Calculated properties

## reaction Al(EtCp)* → Al* + (EtCp)* on Al-terminated Ni2Al3(10-11)
harmonic transition-state theory on r2SCAN+rVV10//rev-vdW-DF2 results
remark: the same calculation in rev-vdW-DF2 missed its lab check on barriers; DFT didn't follow the whole path
log10 of the forward rate coefficient in s⁻¹ at 200 °C: 3.5
log10 of the forward rate coefficient in s⁻¹ at 300 °C: 4.9
log10 of the forward rate coefficient in s⁻¹ at 400 °C: 5.8
log10 of the reverse rate coefficient in s⁻¹ per surface site at 300 °C, for unit coverages of the reacting species: -0.5
log10 of the reactive sticking coefficient at 300 °C: 0.0

## gaseous TaCl4(StBu), name: (tert-butanethiolato)tetrachlorotantalum
binary-encounter-Bethe (BEB) theory on G0W0 levels//ωB97X-D3(BJ) results
remark: not checked against measurements
maximum total EI cross section: 33.7 Å²
energy of the electron-impact ionisation cross-section maximum: 68 eV